First-principles data

Calculations on double perovskite Ba2CdWO6 with PBEsol yield a bulk modulus of 134 GPa.

Calculations on RbKGe2H6 in Pm with r2SCAN yield a bulk modulus of 12 GPa.

With rigid-ion Morse (force field), we obtain for LN-type zinc tin trioxide a bulk modulus of 180 GPa.

With PBEsol, we obtain for CdSc2CSn in P4/mmm a bulk modulus of 100 GPa.

With PBEsol, we obtain for TaTiN in P4/nmm a bulk modulus of 212 GPa.

With PET-MAD-S 1.6 (machine-learned potential), we obtain for CaMg5As4 in P-3m1 a bulk modulus of 54 GPa.

With PET-MAD-S 1.6+D3(BJ) (machine-learned potential), we obtain for C20H12N4S4 in C2/c a bulk modulus of 10 GPa.

With PET-OMat-S (machine-learned potential), we obtain for BiCsSe2 in R-3m a bulk modulus of 30 GPa.

Calculations on MgZr6Al in Amm2 with EAM (force field) yield a bulk modulus of 95 GPa.

With GAM, we obtain for Hg5ZnS4Te2 in P3m1 a bulk modulus of 36 GPa.

With PBEsol, we obtain for NbAg2 in Immm a bulk modulus of 158 GPa.

With PET-OMat-S+D3(BJ) (machine-learned potential), we obtain for MgMn4SeTe4 in R3m a bulk modulus of 35 GPa.

With PET-MAD-S 1.6 (machine-learned potential), we obtain for Mg3Y3CuSi2 in P-62m a bulk modulus of 66 GPa.

Calculations on Ti4W5 in I4/mmm with EAM (force field) yield a bulk modulus of 189 GPa.

Calculations on AsNO in Cc (on the lattice of PNO) with HSE06 yield a bulk modulus of 73 GPa.

Calculations on PdAu4 in Immm with PET-OMAD-S (machine-learned potential) yield a bulk modulus of 171 GPa.

Calculations on HfFe4Pd in F-43m with PBEsol yield a bulk modulus of 185 GPa.

Calculations on La2Rh4FeSb3 in P-4m2 (on the lattice of La2Rh4FeAs3) with r2SCAN yield a bulk modulus of 227 GPa.

Calculations on Li2WS4 in I-42m with rev-vdW-DF2 yield a bulk modulus of 14 GPa.

Calculations on ScPt2Ga in Cmcm with MACE-MPA-0 (machine-learned potential) yield a bulk modulus of 142 GPa.

Calculations on Sc5PTe4 in Immm with PBEsol yield a bulk modulus of 74 GPa.

Calculations on Al4NPAs2 in P-4m2 with PET-MAD-S 1.6 (machine-learned potential) yield a bulk modulus of 88 GPa.

Calculations on CaHgPH in R-3m with PBEsol yield a bulk modulus of 58 GPa.

With HSE06, we obtain for FeRh2Ga3 in P4/mmm a bulk modulus of 212 GPa.

With MACE-MPA-0 (machine-learned potential), we obtain for MnIr3Pd in Imm2 (remark: not the ground state) a bulk modulus of 254 GPa.

With PBEsol, we obtain for Lu6TeO12 in R-3 (on the lattice of Bi6TeO12) a bulk modulus of 64 GPa.

With PBEsol, we obtain for K2LiMnH6 in P-3m1 a bulk modulus of 17 GPa.

With PET-OMat-S (machine-learned potential), we obtain for Pt3Ni7 in Amm2 a bulk modulus of 208 GPa.

With MACE-MPA-0 (machine-learned potential), we obtain for Fe4CoPd2Ni in P4/mmm a bulk modulus of 159 GPa.

Calculations on Ru8Cu in I4/mmm with PET-OMat-S (machine-learned potential) yield a bulk modulus of 264 GPa.

With PET-MAD-S 1.6 (machine-learned potential), we obtain for Ba2Cu2PAs in P-6m2 a bulk modulus of 57 GPa.

With PET-OMat-S (machine-learned potential), we obtain for Mn4Co2PdNi in Amm2 a bulk modulus of 166 GPa.